hybrid DFT (HSE06) predicts that Hf3Co2Li3 [P-62m] (on the lattice of Hf3Co2Cu3) has a calculated band-gap energy of 0.00 eV. HSE06+D3 gives SO2 [Aea2] (+2% uniaxial strain along [010]) a calculated band-gap energy of 4.58 eV. B3PW91 gives Au3NbTe4 [P-42m] a calculated band-gap energy of 0.36 eV. DFT (LDA) predicts that Sr2SnI6 [R-3m] (under 1 GPa) has a calculated band-gap energy of 1.87 eV. DFT (r2SCAN) gives TiSiGe [Amm2] ((010) in-plane biaxial strain of +1.5%) a calculated band-gap energy of 0.00 eV. HSE12s gives Fe3Pt [P2/m] a calculated band-gap energy of 0.00 eV. HISS gives C8H10P2 [P21/c] a calculated band-gap energy of 4.93 eV. hybrid DFT (HSE06) predicts that La4Y2C3Se3 [C2/m] has a calculated band-gap energy of 0.40 eV. Measurements on unstrained Mo5Ge3 (I4/mcm) find a band gap of 0 eV (metallic, no gap). HISS gives Mo5Ge3 [I4/mcm] (sheared by +1.5% between the [100] and [001] axes) a calculated band-gap energy of 0.00 eV. vdW-DF2 gives Co2S [Cmcm] (at 4 GPa) a calculated band-gap energy of 0.00 eV. DFT (r2SCAN) gives Co3PtGe4 [C2/m] a calculated band-gap energy of 0.00 eV. hybrid DFT (HSE06) predicts that Sc4SbTeSeS [P2/m] has a calculated band-gap energy of 0.00 eV.